Computed values

ordered HgS₀.₂₅Se₀.₅Te₀.₂₅ (space group Cmmm) (using the Eu₄SSe₂Te cell parameters) was studied in DFT-r2SCAN (remark: without LO-TO splitting), where its top zone-centre optical mode equals 108 1/cm.
ordered Sn₀.₃₇₅Si₀.₆₂₅ (space group I-42m) was studied in HSE12, where its cell volume per atom equals 25.0 Å³/atom.
Within PET-OMat-S (machine-learned potential), kotulskite (palladium monotelluride) ((0001) in-plane biaxial strain of +0.5%) is found to have an energy difference ΔE with respect to the unstrained lattice of 0.533 meV/atom and a ⟨σ∥⟩ (tension positive) of 0.756 GPa.
Within HSE12s, Al₂ScYN₄ (space group C2/m) is found to have a computed minimum direct energy gap of 2.981 eV.
MnCu₂SiSe₄ (space group I-42m) ((001) in-plane biaxial strain of +1.6%) was studied in SevenNet-0 (machine-learned potential), where its energy difference ΔE with respect to the unstrained lattice equals 1.990 meV/atom and its ⟨σ∥⟩ (tension positive) equals 0.909 GPa.
SrIr2Zn (space group R-3m) was studied in vdW-DF-cx, where its D(E) averaged from about 0.2 eV below to about 0.2 eV above EF equals 0.820 states/eV per atom and its mean magnitude of the group velocity on the Fermi surface equals 2.533 10⁵ m/s.
Within DD-RSH-CAM, ScInN2 (space group P3m1) is found to have a computed minimum direct energy gap of 2.554 eV.
Sn₃SeS₅ (space group P3m1) ((0001) in-plane biaxial strain of +0.75%) was studied in HSE06+D3(BJ), where its lowest q = 0 optical phonon frequency ν_opt (minus sign if imaginary) equals 26.84 1/cm.
NiO (space group R-3m) (-3% uniaxial strain along [1-100]) was studied in rigid-ion Morse (force field), where its maximum zone-centre vibrational frequency of the computational cell equals 734.7 1/cm, its energy difference ΔE with respect to the unstrained lattice equals 7.810 meV/atom and its uniaxial normal stress (compression negative) equals -9.050 GPa.
Cu₂LuLaO₂Se₂ (space group P4mm) (under uniaxial strain of -0.8% in the [100] direction) was studied in PET-MAD-S 1.6 (machine-learned potential), where its cell volume per atom equals 16.9 Å³/atom.
Within GFN1-xTB (tight binding), PtNi2Si4 (space group R-3m) is found to have a lowest q = 0 optical phonon frequency ν_opt (minus sign if imaginary) of 42.35 1/cm.
PdCd (space group Pnma) was studied in DFT-HSE06 (remark: without LO-TO splitting), where its top zone-centre optical mode equals 177 1/cm.
AuMgBa₂ (space group P3m1) was studied in DFT-PBEsol (remark: doubtful), where its mean magnitude of the group velocity on the Fermi surface equals 2.170 10⁵ m/s.
PbNiIrCd (space group F-43m) was studied in PBEsol+DMFT, where its maximum dynamically screened moment of a d shell in the paramagnetic state equals 0.146 Bohr magnetons, its largest instantaneous d-electron local moment equals 0.931 Bohr magnetons and its mass enhancement m*/m equals 1.258.
Within OFR2, ordered AgAlS₀.₅Se₁.₅ (space group C2) (uniaxially strained by +3.6% along [100], zero transverse strain) is found to have a computed electronic band gap of 1.40 eV.
InCu (space group C2/m) was studied in OFR2, where its D(E) averaged from about 0.2 eV below to about 0.2 eV above EF equals 0.246 states/eV per atom and its mean magnitude of the group velocity on the Fermi surface equals 11.11 10⁵ m/s.
Within DFT-PBEsol, RaS₂ (space group C2/c) ((001) in-plane biaxial strain of -1.6%) is found to have a lowest q = 0 optical phonon frequency ν_opt (minus sign if imaginary) of 49.73 1/cm.
Within MACE-MPA-0 (machine-learned potential), AuFe₄Ti (space group F-43m) is found to have a cell volume per atom of 13.3 Å³/atom.
ScIrZn2 (space group I4/mmm) was studied in DFT-PBEsol, where its (ρλ)_avg over directions equals 12.31 10⁻¹⁶ Ω m², its product of resistivity and electron mean free path in the ab plane equals 10.82 10⁻¹⁶ Ω m², its product of resistivity and electron mean free path along the c direction equals 16.98 10⁻¹⁶ Ω m², its Poisson's ratio (Voigt–Reuss–Hill average) equals 0.338, its polycrystalline longitudinal elastic wave velocity vl equals 4.642 km s⁻¹ and its vt (polycrystal) equals 2.298 km s⁻¹.
Within HISS+SOC, GaAuZr₂ (space group Pmmm) is found to have a cell volume per atom of 19.0 Å³/atom.
ordered Ba₁.₅Sr₀.₅PbS₄ (space group C2) was studied in HISS, where its computed electronic band gap equals 3.18 eV.
Fe2Pd2Al (space group R-3m) was studied in DFT-r2SCAN, where its D(E) averaged from about 0.2 eV below to about 0.2 eV above EF equals 0.634 states/eV per atom, its degree of spin polarisation around EF equals -54.08 % and its maximum site-projected spin moment equals 3.058 Bohr magnetons.
Within SOGGA11, ordered Ge₀.₇₅Si₀.₂₅ (space group Pmma) is found to have a ΔHf of 0.02 eV/atom.
AlPd₃Ca₂ (space group R-3m) was studied in MACE-MPA-0 (machine-learned potential), where its ΔHf equals -0.82 eV/atom.
Within DFT (LDA), TiAsTe (space group C2/m) is found to have a D(E) averaged from about 0.4 eV below to about 0.4 eV above EF of 0.259 states/eV per atom.
Within evGW@r2SCAN, Al₂In₂N₃P (space group C2) is found to have a computed minimum direct energy gap of 1.446 eV.
Cd₂ZnS₃ (space group Cmc2₁) was studied in r2SCAN+D3(BJ), where its lowest q = 0 optical phonon frequency ν_opt (minus sign if imaginary) equals 46.83 1/cm, its average high-frequency dielectric constant equals 5.418 and its mean long-wavelength refractive index equals 2.328.
PbSn₃Ni (space group C222₁) was studied in DFT-r2SCAN, where its computed electronic band gap equals 0.00 eV.
CaAg5In (space group I-4m2) was studied in DFT-r2SCAN, where its D(E) averaged from about 0.2 eV below to about 0.2 eV above EF equals 0.362 states/eV per atom.
Within TM, AuPtCa₂ (space group P4/mmm) is found to have a mean magnitude of the group velocity on the Fermi surface of 6.854 10⁵ m/s.
ordered Cs₀.₅K₀.₅CdCl₂Br (space group I4/mmm) was studied in GAM, where its effective mass of electrons equals 0.24 mₑ.
ThK₂I₅Br (space group Cm) was studied in r2SCAN+D3(BJ), where its density equals 4.000 g/cc, its average distance from each atom to its closest neighbor equals 3.078 angstrom, its length of lattice vector a equals 8.303 angstrom, its b-axis length equals 14.68 angstrom, its unit-cell parameter c equals 7.000 angstrom and its β (conventional cell) equals 94.09 degrees.